According to rev-vdW-DF2 on r2SCAN+rVV10 geometries, one Ar atom in non-crystalline MgSiO3 (at one cell's bottleneck, in a ring of 3 Mg, 3 Si and 6 O atoms, centred 2.03 Å from the nearest atom of the undisturbed glass, closest contact Ar to O 2.45 Å) (remark: not checked against measurements; a learned potential made the glass; bonds of the glass change; one of the path's saddles is unconfirmed, so the barrier may be too low; a lower path may be missing) has a barrier to permeation (highest point of the easiest path through the glass, relative to the free gas) of 3.11 eV and a barrier to diffusion (highest point of the easiest path through the glass, relative to the lowest site) of 2.40 eV.
At the r2SCAN+rVV10 + SOC level, Mg on Se's site in free-standing monolayer 2H-WSe2 (remark: such values missed their lab check) shows a transition level above valence band (+1/0) of 0.09 eV, a transition level below conduction band (+1/0) of 1.33 eV, a transition level relative to the vacuum level (+1/0) of -5.00 eV, a transition level above valence band (0/-1) of 1.23 eV, a transition level below conduction band (0/-1) of 0.18 eV and a transition level relative to the vacuum level (0/-1) of -3.86 eV.
According to r²SCAN, Rh at the Al position (Rh_Al) in luzonite Ga3AlAs4 (alloy with ordered site occupancies) (remark: the spin is unsure) has a unpaired electrons (charge +2) of 0.0, a unpaired electrons (charge -2) of 2 and a local moment on the Rh atom (charge -2, in its PAW sphere) of 1.00 μB.
At the r2SCAN+rVV10//rev-vdW-DF2 level, CH3CH2OH(ads) → CH2CH2OH(ads) + H(ads) on chd-precovered (1.9 nm⁻²) Ru(0001) (1.59 nm² cell, chd: 1,3-cyclohexadiene) (remark: the same calculation in rev-vdW-DF2 missed its lab check on clean surfaces' barriers) shows an activation barrier from the adsorbed reactant of 0.73 eV and a reverse activation barrier from the separately adsorbed products of 0.98 eV.
According to HSE06 on r2SCAN geometries, an O atom (bonded to 1 In and 3 Zn; 1.57 Å from the defect) at an O vacancy (charge +2; the missing O was bonded to 2 In and 2 Zn; nearest metals Zn at 1.7 Å, In at 2.2 Å, In at 2.3 Å, Zn at 2.9 Å and Zn at 3.2 Å) in amorphous In-Zn oxide (In:Zn = 1:2) (remark: such values missed their lab check; a learned potential made the glass) has a quadrupole coupling C_Q of ¹⁷O of 1.84 MHz.
According to PBEsol, Bi substituting for Al at the Σ9 (221)[1-10] symmetric tilt grain boundary in fcc Al (one Bi atom per 0.48 nm² of boundary, pulled along its normal at 0 K with the lateral lattice held, 80-site bicrystal 5.6 Å across at its narrowest with boundaries 14 Å apart) (remark: not checked against measurements; the boundary with Bi gave way in part first, so it may depend much on the loading steps; the clean boundary gave way in part first, so it may depend much on the loading steps) has a change in the ideal tensile strength from the clean boundary's of -10.6 %.
At the DD-PBE0 on HSE06 geometries level, the Li–Mn complex (Li_i–Mn_Ga) in alpha-GaN (charge 0, spin 5/2, about Cs symmetry, nucleus: Ga with 4 N at 1.91 to 1.97 Å, 3.04 Å from the atom with the most spin) (remark: the isotropic part lacks core polarization) shows an isotropic ⁶⁹Ga hyperfine coupling a of 8.93 MHz and an axial ⁶⁹Ga hyperfine coupling b (A∥ = a + 2b) of 0.74 MHz.
At the r2SCAN+rVV10 level, an unsupported (011) nanosheet comprising 8 cationic layers of m-HfO2 (P21/c) (3 O adsorbed as peroxide per 37 Å² cell on each surface) (remark: not checked against measurements) shows a spacing between cation layers 1 and 2 (counted from the surface, mean of both faces) of 1.429 Å, a spacing between cation layers 2 and 3 (counted from the surface, mean of both faces) of 2.147 Å, a spacing between cation layers 3 and 4 (counted from the surface, mean of both faces) of 1.526 Å and a spacing between cation layers 4 and 5 (counted from the surface, mean of both faces) of 2.139 Å.
At the HSE06 on r2SCAN geometries level, Zr-substituted α-Ga2O3 (R-3c) ([Zr] = 1.3×10²¹ cm⁻³, 3.12% of Ga sites) (periodic neutral impurities, r2SCAN lattice of the undoped host, spin-orbit coupling neglected) (remark: this method missed its lab check) shows an optical effective mass (undoped host with as many electrons in rigid bands) of 0.422 m_e and a unscreened plasma energy (undoped host with as many electrons in rigid bands) of 2.06 eV.
At the harmonic transition-state theory on rev-vdW-DF2 level, the reaction Mo(CH2CHCH2)Cp(CO)2* → Mo(CH2CHCH2)(CO)2* + (Cp)* on Mo(321) precovered with 10.8 O per nm² (1.67 nm² surface supercell) (remark: this method missed its lab check on clean surfaces' barriers; the barrier may be far too high, as the path may not begin at the reactant's lowest pose; the layer rearranges into a higher form than its reference, and a lower one may exist; the path may rise further; any barrier to entering the layer is left out; only an estimate, as no saddle converged; may be too fast, as any rise to the separated fragments isn't counted) shows a log10 of the reaction probability per collision from the gas (300 °C, if the layer doesn't block it) of -10.6.
At the r2SCAN + T-matrix and Boltzmann transport level, B at the O position (B_O) in ZnInGaO4 in #160 (B_O in an ordered model, O site with 3 Ga / 1 Zn nearest neighbours, defect charge +3, B displaced from the lattice site, interstitial-plus-vacancy-like, phonon–free-carrier scattering omitted, 1×10²⁰ cm⁻³) (remark: this method missed its lab check on dopants that give free carriers; the defect's scattering is probably a little low; the real, disordered material conducts heat much less well; its structure depends on the supercell's size) shows a lattice thermal conductivity at 300 K (perpendicular to c) of 15.0 W/(m K) and a lattice thermal conductivity at 300 K (along c) of 11.5 W/(m K).
According to HSE06, C on Si's site with added H near the interface of pseudomorphic Si0.75Ge0.25 on Si(001) (3.4 Å into the Si0.75Ge0.25 from interface 1) (remark: one site in one model; not checked against measurements) has a passivation reaction energy (negative if exothermic) exchanging atoms with H2 molecules (Fermi level at mid-gap of Si0.75Ge0.25) of 0.56 eV.
According to LAK on r2SCAN geometries, an O atom (bonded to 2 In and 2 Zn at 1.93 to 2.19 Å) in a-InGaZnO (In:Ga:Zn = 5:1:6) (pristine structure from quench run 6) (remark: such values missed their lab check; a learned potential made the glass) has a quadrupole coupling C_Q of ¹⁷O of 1.41 MHz.
At the r2SCAN ΔSCF level, the In–Al complex (In_Zn–Al_Zn) in zinc-blende ZnSe in #216 (charge 0, atom: Al with 4 Se at 2.45 to 2.58 Å and 1 In at 2.76 Å, part of the defect) (remark: such values missed their lab check, which had only other elements) shows a core-level Al 2p binding-energy shift (relative to Al on Zn's site at charge +1) of -0.81 eV, an initial-state part of the Al 2p shift (relative to Al on Zn's site at charge +1) of -0.56 eV and a final-state (screening) part of the Al 2p shift (relative to Al on Zn's site at charge +1) of -0.25 eV.
At the TASK level, interstitial H near the interface of SiO2 on Si0.5Ge0.5(001) strained to Si (z = 0.6 Å into a-SiO2 (z = 0 at interface 1), nearest bonded atoms 1 Si at q = +1 and 1 Si at q = -1) (remark: one site in one model; shallow levels aren't counted; includes a wider rearrangement of the stack; its rebonding leaves an atom further out short of a bond) shows a stable charge with the Fermi level at the VBM of Si0.5Ge0.5 of 1 e and a stable charge with the Fermi level at the CBM of Si0.5Ge0.5 of -1 e.
According to rev-vdW-DF2, an ordered monolayer of the alcohol C10H5F17O (R-OH → RO* + H*, R = 1H,1H,2H,2H-perfluorodecyl, H* on a surface anion) on bare rutile GeO2(110) (remark: not checked against measurements; sensitive to the slab's thickness; a small difference, which magnifies errors; at one density or more, protons moved, so the layer isn't quite the equation's product) has a reaction energy per added molecule (on going from 2.80 to 3.74 per nm², negative if favourable) of -2.0 eV.
At the r²SCAN level, Rh migration by the vacancy mechanism in NbSi2 in P6222 (on Si's site, paired with a vacancy of Si) (remark: this method missed its lab check) shows an activation energy of diffusion at a fixed vacancy concentration of 0.48 eV.
According to PBEsol, the band of the N-H stretch of hydrogen-bonded NH bonded to two B and Si (one mode per cell) at the reacting site after the step N-H* + B2H6 → N-B2H5* + H2 on β-Si3N4(0001) covered with NH2 (6.0 nm⁻²) and NH (6.0 nm⁻²) (1.5 nm² supercell) (remark: the product may have lower forms) has a mean length of the stretching bonds of 1.053 Å.
At the PBEsol on HSE06 geometries level, the W–Sc complex (W_Hf–Sc_Hf) in HfZrO4 in #7 (polar orthorhombic phase, Hf and Zr in alternate (001) planes, charge 0, spin 1/2, about C1 symmetry, nucleus: W with 7 O at 1.94 to 2.23 Å, part of the defect and with the most spin) shows a net spin on the atom (in its Voronoi cell) of 0.675 electrons.
According to rev-vdW-DF2, MoBr4* + SiCl3* → MoBr3* + SiBrCl3* on Si-terminated h-MoSi2(10-11) (remark: this method missed its lab check; the surface itself rearranges) has an activation barrier from the separately adsorbed reactants of 1.81 eV.
At the rev-vdW-DF2//r2SCAN+rVV10 level, the removal of one surface atom as Nb(g) on bare Nb(110) following iodine adsorption, 3.3 × 10¹⁴ cm⁻² I added (surface unit cell of 0.92 nm²) (remark: not checked against measurements; an upper bound) shows a removal energy (at the easiest site found, with any ligands taken from the surface) of 8.47 eV.
At the G0W0@r2SCAN + r2SCAN relaxation energies level, Ag on Y's site in YAG (Y3Al5O12) in Ia-3d (remark: less sure for a partly filled d or f shell; the host's gap may be too narrow; not converged with the cell's size; not checked against measurements) shows a transition level above valence band (0/-1) of 2.02 eV and a transition level above valence band (-1/-2) of 3.23 eV.
At the harmonic transition-state theory on optB88-vdW//rev-vdW-DF2 level, the reaction SiH3N(CH3)2* → N(CH3)2* + SiH3* on Si-terminated IrSi(011) (axes b < a < c) precovered with 7.6 Cl per nm² (1.57 nm² surface supercell) (remark: the same calculation in rev-vdW-DF2 missed its lab check on clean surfaces' barriers; it may split as it lands; the layer rearranges into a higher form than its reference, and a lower one may exist; may be too fast, as any rise to the separated fragments isn't counted) shows a log10 of the forward rate constant in s⁻¹ (200 °C) of -12.4, a log10 of the forward rate constant in s⁻¹ (300 °C) of -8.5 and a log10 of the forward rate constant in s⁻¹ (400 °C) of -5.8.
According to RPBE on rescaled r2SCAN geometries, (100) cleavage through a layer of substitutional Si on Cu sites in Cu in #225 (3.92 Si atoms/nm² (1 per 4 primitive surface cells), charge-neutral supercell, cleaved between atomic layers 1.79 Å apart) (remark: not checked against measurements) has a relaxed work of separation (both faces together) of 2.40 J/m².
According to HSE06 ΔSCF on r2SCAN geometries, the Zr–Al complex (Zr_Sc–Al_Sc) in cubic Sc2O3 (charge +1, on the Sc site with 6 O at 2.12 Å and the Sc site with 6 O at 2.08 to 2.16 Å, atom: Al with 6 O at 1.94 to 2.01 Å, part of the defect) (remark: such values missed their lab check, which had only other elements) has a core-level Al 2p binding-energy shift (relative to Al on Sc's site at charge 0) of 0.25 eV.
According to r2SCAN+rVV10, the reaction O-GaEt2* + H2O2 → O-GaEt(OOH)* + C2H6 (co-reactant's ligand exchange; following O-H* + GaEt3 → O-GaEt2* + C2H6; the grafted Ga is bonded to one O and one OH of the surface) on α-cristobalite SiO2(101) with 4.9 single silanols per nm² (1.63 nm² cell) (remark: includes a rearrangement of the surface) has a zero-point correction to the adsorption energy before reaction of 0.04 eV.
According to LAK on r2SCAN geometries, an O atom (bonded to 2 In and 2 Zn at 1.91 to 2.24 Å) in a-InGaZnO (In:Ga:Zn = 1:1:2) (pristine structure from quench run 7) (remark: such values missed their lab check; a learned potential made the glass) has a quadrupole coupling C_Q of ¹⁷O of -1.82 MHz.
At the PBEsol level, a 3-atom W cluster on bare RuAl(110) (lowest flat-lying form) shows a shortest W-W distance within the cluster of 2.38 Å, a shortest distance to a surface Ru atom of 2.43 Å, a net Bader charge on the cluster of -0.13 e, a net Hirshfeld spin moment on the cluster of 0.0 μB and an adhesion energy against the free cluster frozen in this shape (positive if bound) of 12.71 eV.
According to LDA on r2SCAN+rVV10 geometries, (001)-oriented polar orthorhombic HfO2 (space group Pca2_1) between short-circuited nitrogen-terminated ZrN(111) electrodes (thickness: 8 cation planes, electrodes: ZrN (B1) strained to the film, model: abrupt single-domain, P reference: cubic fluorite) (remark: not checked against measurements; the electrode is strained by up to 6.9%; an electrode reconstructed) has an out-of-plane electric field in the film (negative if it opposes the polarization) of 8.1 MV/cm.
At the PBEsol level, a single Mo adatom on Pt(111) with both in-plane lattice constants reduced by 1.5% (remark: the same calculation in r2SCAN+rVV10 missed its lab check on metal adatoms) shows an adsorption energy from the free atom (negative if bound) of -5.131 eV.
According to HSE06, a Si vacancy near the interface of SiO2 on Si0.75Ge0.25(110) strained to Si (2.6 Å into the Si0.75Ge0.25 from interface 2, at a site bonded to 2 Ge + 2 Si) (remark: one site in one model; includes a wider rearrangement of the stack; this method missed its lab check; includes rebonding) has a vertical level above valence band of Si0.75Ge0.25 (charge 0 to -1) of 0.79 eV, a relaxation energy after the vertical transition (charge 0 to -1) of 0.26 eV, a vertical level above valence band of Si0.75Ge0.25 (charge -1 to 0) of 0.21 eV, a relaxation energy after the vertical transition (charge -1 to 0) of 0.32 eV and a mass-weighted displacement ΔQ between the charge states (0/-1) of 11.9 amu^½ Å.
At the binary-encounter-Bethe (BEB) theory on Hartree-Fock orbitals with an ωB97M-V threshold level, gaseous HfCl3(hmds) (name: (bis(trimethylsilyl)amido)trichlorohafnium) (remark: not checked against measurements) shows a total electron-impact ionization cross section at 70 eV of 36.4 Å², a total electron-impact ionization cross section at 100 eV of 35.3 Å², a total electron-impact ionization cross section at 200 eV of 27.8 Å², a total electron-impact ionization cross section at 500 eV of 16.1 Å² and a total electron-impact ionization cross section at 1000 eV of 9.72 Å².